Simulation summary

Compound; Case; Theory; Remark; Result
hydroxylated monoclinic ZrO2(-111), with 4.5 bridging OH per nm²; "reaction [C2H3O2]* + Zr(NMe2)4 → NMe2* + [C2H3O2]Zr(NMe2)3* (Zr(NMe2)4 = tetrakis(dimethylamido)zirconium) at a full inhibitor layer of acetic acid (bound by AcOH + OH* → C2H3O2* + H2O; 4.5 per nm²), less one molecule per cell,, 1.33 nm² cell"; optB88-vdW//r2SCAN+rVV10; "not checked against measurements; from a constrained structure, not a true saddle; the constraint may raise the top"; "transition-state energy relative to the separated reactants -0.06 eV; Ea from the adsorbed state 1.23 eV"
amorphous Si3N4 with 4.3×10¹⁴ cm⁻² NH2 and 4.3×10¹⁴ cm⁻² NH; "reaction N-H* + HfI4 → N-HfI3* + HI at a full inhibitor layer of acetic acid (bound by AcOH + NH2* → C2H3O2* + NH3; 4.3 per nm²), less one molecule per cell,, surface cell area 1.16 nm²"; ωB97M-V//r2SCAN+rVV10; "not checked against measurements; its edge-sharing tetrahedra may be unusually reactive; one patch of a glass that a learned potential made; the slab has a lower form"; "transition-state energy relative to the separated reactants -0.43 eV; Ea from the adsorbed state 1.82 eV; increase in TS energy caused by the inhibitor, relative to the uninhibited surface, each at its best site 1.10 eV; energy of the separated products relative to the separated reactants -0.91 eV"
Ru(0001) (clean surface); "reaction Ru(EtCp)2 → C14H17Ru* + H* (by C-H scission; Ru(EtCp)2 = bis(ethylcyclopentadienyl)ruthenium) at a full inhibitor layer of ethanethiol (bound by EtSH → C2H5S* + ½ H2; 6.3 per nm²), surface cell area 1.57 nm²"; r2SCAN+rVV10; "not checked against measurements; a higher saddle may lie on the way; an unconfirmed saddle"; "transition-state energy relative to the separated reactants 2.25 eV; Ea from the adsorbed state 2.96 eV; increase in TS energy caused by the inhibitor, relative to the uninhibited surface, each at its best site 4.54 eV"
Cu(111) (clean surface); "reaction Hf(NO3)4 → HfN4O12* (with its ring open) at a full inhibitor layer of butanethiol (bound by BuSH → C4H9S* + ½ H2; 6.1 per nm²), surface cell area 1.48 nm²"; rev-vdW-DF2//r2SCAN+rVV10; "not checked against measurements; a higher saddle may lie on the way; a surface atom is drawn up, over an unknown barrier; an unconfirmed saddle"; "transition-state energy relative to the separated reactants 2.06 eV; Ea from the adsorbed state 2.73 eV"
amorphous Ta2O5 with 4.7 OH per 100 Å² of surface; "reaction [C2H3O2]H* + Ru(EtCp)2 → [C2H3O2]Ru(EtCp)* + EtCpH (Ru(EtCp)2 = bis(ethylcyclopentadienyl)ruthenium) at a full inhibitor layer of acetic acid (bound by AcOH + OH* → C2H3O2* + H2O; 3.9 per nm²), surface cell area 1.27 nm²"; rev-vdW-DF2//r2SCAN+rVV10; "not checked against measurements; one patch of a glass that a learned potential made; the reference layer relaxed to a lower form; the slab has a lower form"; "transition-state energy relative to the separated reactants 0.81 eV; Ea from the adsorbed state 1.52 eV; final-state energy with products adsorbed, relative to reactants at infinite separation 0.26 eV; energy of the separated products relative to the separated reactants 1.08 eV"
bare Mo(110); "reaction Mo(CO)6 → Mo(CO)5* + CO* at a full inhibitor layer of methanethiol (bound by MeSH → CH3S* + ½ H2; 7.8 per nm²), less one molecule per cell,, 1.54 nm² cell"; r2SCAN+rVV10; "not checked against measurements; from a constrained structure, not a true saddle; other bonds change too; the inhibitors move aside, over an unknown barrier"; "transition-state energy relative to the separated reactants 1.12 eV; Ea from the adsorbed state 1.61 eV; increase in TS energy caused by the inhibitor, relative to the uninhibited surface, each at its best site 6.44 eV"
W(110) (clean surface); "reaction Hf(OiPr)4 → Hf(OiPr)3* + OiPr* (Hf(OiPr)4 = tetraisopropoxohafnium) at a full inhibitor layer of aniline (bound by aniline → C6H6N* + ½ H2; 2.0 per nm²), less one molecule per cell,, surface cell area 1.48 nm²"; rev-vdW-DF2//r2SCAN+rVV10; "not checked against measurements; an unconfirmed saddle"; "transition-state energy relative to the separated reactants -2.13 eV; Ea from the adsorbed state 0.64 eV; increase in TS energy caused by the inhibitor, relative to the uninhibited surface, each at its best site 0.77 eV"
amorphous Al2O3 with 7.2 OH per 100 Å² of surface; "reaction O-[C3H9Si]* + MoO2Cl2 → O-MoOCl2(O[C3H9Si])* at a full inhibitor layer of chlorotrimethylsilane (bound by SiMe3Cl + H* → SiC3H9* + HCl; 2.7 per nm²), surface cell area 1.11 nm²"; HSE06-D3(BJ)//r2SCAN+rVV10; "not checked against measurements; one patch of a glass that a learned potential made; the slab has a lower form"; "transition-state energy relative to the separated reactants 0.80 eV; Ea from the adsorbed state 1.53 eV; final-state energy with products adsorbed, relative to reactants at infinite separation -0.59 eV"
amorphous HfO2 with 6.7 OH per 100 Å² of surface; reaction O-H* + HfCp(NMe2)3 → O-Hf(C5H5)(NMe2)2* + HNMe2 (HfCp(NMe2)3 = (cyclopentadienyl)tris(dimethylamido)hafnium), surface cell area 1.19 nm²; rev-vdW-DF2//r2SCAN+rVV10; "r2SCAN+rVV10 missed its lab check on barriers; a lower path may exist; one patch of a glass that a learned potential made"; transition-state energy relative to the separated reactants -1.40 eV
amorphous SiO2 with 4.1 OH per 100 Å² of surface; "reaction O-H* + Hf(MeCp)2Me2 → O-Hf(MeCp)2Me* + CH4 (Hf(MeCp)2Me2 = dimethylbis(methylcyclopentadienyl)hafnium) at a full inhibitor layer of acetic acid (bound by AcOH + OH* → C2H3O2* + H2O; 3.4 per nm²), surface cell area 1.45 nm²"; ωB97M-V//r2SCAN+rVV10; "not checked against measurements; one patch of a glass that a learned potential made; the slab has a lower form"; "transition-state energy relative to the separated reactants 0.77 eV; Ea from the adsorbed state 1.76 eV; increase in TS energy caused by the inhibitor, relative to the uninhibited surface, each at its best site 1.23 eV; energy of the separated products relative to the separated reactants -1.21 eV"
amorphous TiO2 with 4.1 OH per 100 Å² of surface; "reaction O-[C3H9Si]* + Hf(NMe2)4 → O-Hf(NMe2)3* + [C3H9Si]NMe2 (Hf(NMe2)4 = tetrakis(dimethylamido)hafnium) at a full inhibitor layer of (dimethylamino)trimethylsilane (bound by SiMe3(NMe2) + H* → SiC3H9* + C2H7N; 3.4 per nm²), surface cell area 1.46 nm²"; HSE06-D3(BJ)//r2SCAN+rVV10; "not checked against measurements; from a constrained structure, not a true saddle; one patch of a glass that a learned potential made"; "transition-state energy relative to the separated reactants 0.85 eV; Ea from the adsorbed state 1.56 eV"
bare TiN(100); "reaction Ru(dmbd)(CO)3 → Ru(CO)3* + dmbd* (Ru(dmbd)(CO)3 = tricarbonyl(2,3-dimethylbutadiene)ruthenium) at a full inhibitor layer of aniline (bound by aniline → C6H6N* + ½ H2; 4.5 per nm²), 1.78 nm² cell"; r2SCAN+rVV10; "not checked against measurements; from a constrained structure, not a true saddle; the inhibitors move aside, over an unknown barrier"; "transition-state energy relative to the separated reactants 5.49 eV; increase in TS energy caused by the inhibitor, relative to the uninhibited surface, each at its best site 6.55 eV"
P2O5-SiO2 glass with an atomic ratio Si:P of 8:1 (model composition Si32P4O74); reaction P-O + HF → P-F + H-O of one molecule with one P-O bond, average of 3 typical bonds; r2SCAN on r2SCAN+rVV10 geometries; "barely checked against measurements; the glass is a bond-switching model; probably about 0.2 eV too low, to judge by coupled cluster on molecules; the H passes by way of another atom; at some sites a higher saddle may lie on the way"; "saddle-point energy (isolated molecule + pristine glass taken as zero) 1.01 eV; barrier to reaction from the molecule's energetically most favourable state beside the bond 1.42 eV"
Hf2Si2O5N2 glass; reaction Si-O + HF → Si-F + H-O of one molecule with one Si-O bond, average of 2 typical bonds; r2SCAN on r2SCAN+rVV10 geometries; "barely checked against measurements; a learned potential made the glass; probably about 0.2 eV too low, to judge by coupled cluster on molecules; the search is unsure in glasses with a metal; many such bonds gave no path; the molecule may have easier ways to react; at some sites the attacked bond doesn't fully break; at some sites a higher saddle may lie on the way"; saddle-point energy (isolated molecule + pristine glass taken as zero) 0.84 eV
BPSG dielectric containing three boron and two phosphorus atoms per 14 silicon atoms (represented by Si28B6P4O75); reaction B-O + H2 → B-H + H-O of one molecule with one B-O bond, one typical scissile bond of 1.35 Å, first coordination shell of the attacked B: 3 O, of the leaving O: 1 B and 1 Si subtending 142°; r2SCAN on r2SCAN+rVV10 geometries; "barely checked against measurements; the glass is a bond-switching model; probably about 0.2 eV too low, to judge by coupled cluster on molecules"; "saddle-point energy (isolated molecule + pristine glass taken as zero) 2.15 eV; barrier to reaction from the molecule's energetically most favourable state beside the bond 2.16 eV"
F-doped silicon oxide (SiOF) with 7 at.% F (amorphous Si36F8O68 model); reaction Si-O + HF → Si-F + H-O of one molecule with one Si-O bond, attack at the Si of one SiO4 unit, 1.63 Å bond picked for low final-state energy, leaving O shared by 2 Si with a bridging angle of 123°; PBE0-D3(BJ) on r2SCAN+rVV10 geometries; "barely checked against measurements; the glass is a bond-switching model; probably about 0.2 eV too low, to judge by coupled cluster on molecules"; "saddle-point energy (isolated molecule + pristine glass taken as zero) 0.84 eV; barrier to reaction from the molecule's energetically most favourable state beside the bond 1.15 eV"
W native oxide, modeled as a-WO3 with 4.1 OH/nm²; "reaction O-H* + MoO2Cl2 → O-MoO2Cl* + HCl at a full inhibitor layer of ethanol (bound by EtOH + OH* → C2H5O* + H2O; 3.4 per nm²), less one molecule per cell,, surface cell area 1.46 nm²"; ωB97M-V//r2SCAN+rVV10; "not checked against measurements; from a constrained structure, not a true saddle; one patch of a glass that a learned potential made"; "transition-state energy relative to the separated reactants 0.20 eV; Ea from the adsorbed state 1.01 eV; increase in TS energy caused by the inhibitor, relative to the uninhibited surface, each at its best site 0.40 eV"
a-SiO2 (1 OH per 6 Si, Si36O75H6 supercell); reaction Si-O + H2 → Si-H + H-O of one molecule with one Si-O bond, average of 3 typical bonds; PBE0-D3(BJ) on r2SCAN+rVV10 geometries; "barely checked against measurements; the glass is a bond-switching model; probably about 0.2 eV too low, to judge by coupled cluster on molecules"; "saddle-point energy (isolated molecule + pristine glass taken as zero) 2.58 eV; barrier to reaction from the molecule's energetically most favourable state beside the bond 2.37 eV"
InGaZnO4 glass; reaction Zn-O + H2O → Zn-OH + H-O of one molecule with one Zn-O bond, minimum from a search over such bonds; PBE0-D3(BJ) on r2SCAN+rVV10 geometries; "barely checked against measurements; a learned potential made the glass; probably about 0.2 eV too low, to judge by coupled cluster on molecules; the search is unsure in glasses with a metal; the molecule may have easier ways to react; the attacked bond doesn't fully break"; saddle-point energy (isolated molecule + pristine glass taken as zero) -0.02 eV
hydrogenated amorphous silicon carbonitride (a-SiCN:H, 39 at.% H, Si36N22C28H54 cell); reaction Si-N + HBr → Si-Br + H-N of one molecule with one Si-N bond, minimum from a search over such bonds; rev-vdW-DF2 on r2SCAN+rVV10 geometries; "barely checked against measurements; the glass is a bond-switching model; probably about 0.2 eV too low, to judge by coupled cluster on molecules"; saddle-point energy (isolated molecule + pristine glass taken as zero) -0.13 eV
amorphous hydrogenated silicon carbide (a-SiC:H) containing 42 at.% hydrogen (Si40C44H60 model); reaction Si-Si + H2 → Si-H + H-Si of one molecule with one Si-Si bond, at one 2.4 Å bond picked as typical, with the attacked Si bonded to 3 C and 1 Si, and the leaving Si to 1 H, 1 C and 2 Si at angles of 106°, 107° and 115° to the bond; r2SCAN+rVV10; "barely checked against measurements; the glass is a bond-switching model; other bonds change too; probably about 0.2 eV too low, to judge by coupled cluster on molecules; the highest of 2 saddles; a higher saddle may lie on the way"; "saddle-point energy (isolated molecule + pristine glass taken as zero) 2.43 eV; barrier to reaction from the molecule's energetically most favourable state beside the bond 2.54 eV"
a-SiBCN containing 8 at.% H (Si28B24N54C8H10 cell); reaction Si-C + NH3 → Si-NH2 + H-C of one molecule with one Si-C bond, site selected as typical, Si–C distance 1.88 Å, first shell of 3 N and 1 C for the attacked Si, 1 B and 3 Si for the leaving C, Si–C–neighbor angles 77°, 99°, 115°; r2SCAN+rVV10; "barely checked against measurements; the glass is a bond-switching model; other bonds change too; this glass's gap and easiest reactions may be those of defects; probably about 0.2 eV too low, to judge by coupled cluster on molecules; the highest of 2 saddles; the H passes by way of another atom; a higher saddle may lie on the way; the search may have missed a lower form; counted from a lower form of the glass"; saddle-point energy (isolated molecule + pristine glass taken as zero) 2.90 eV
HfSiO4 glass; reaction Si-O + H2 → Si-H + H-O of one molecule with one Si-O bond, single typical site: bond length 1.61 Å, Si under attack with 4 O neighbors, departing O with 2 Si neighbors and a bond angle of 136°; PBE0-D3(BJ) on r2SCAN+rVV10 geometries; "barely checked against measurements; a learned potential made the glass; probably about 0.2 eV too low, to judge by coupled cluster on molecules; the search is unsure in glasses with a metal; the highest of 2 saddles; the attacked bond doesn't fully break; a higher saddle may lie on the way"; "saddle-point energy (isolated molecule + pristine glass taken as zero) 2.55 eV; barrier to reaction from the molecule's energetically most favourable state beside the bond 2.63 eV"
Pt(111) (clean surface); "reaction MoCl5 → MoCl4* + Cl* at a full inhibitor layer of acetic acid (bound by AcOH → C2H3O2* + ½ H2; 7.2 per nm²), surface cell area 1.67 nm²"; rev-vdW-DF2//r2SCAN+rVV10; "not checked against measurements; a surface atom is drawn up, over an unknown barrier; an inhibitor lifts off the surface, over an unknown barrier; an unconfirmed saddle; includes a rearrangement of the surface; the inhibitors move aside, over an unknown barrier"; "transition-state energy relative to the separated reactants 1.11 eV; increase in TS energy caused by the inhibitor, relative to the uninhibited surface, each at its best site 3.47 eV"